AlGa₃N₃P (Pm) / r2SCAN meta-GGA / mean atomic volume 13.1 Å³/atom
Sr2CaO3 (P-3m1), +0.5% biaxial strain in the (0001) plane / r2SCAN meta-GGA / mean atomic volume 16.2 Å³/atom
Ga₂Na₂O₂SSe (Pm), +2% isotropic strain within the (001) plane / DFT (PBEsol) / mean atomic volume 19.5 Å³/atom
Al₃As₅BGa (R3m), -1.5% isotropic strain within the (0001) plane / HSE06 hybrid DFT / mean atomic volume 20.6 Å³/atom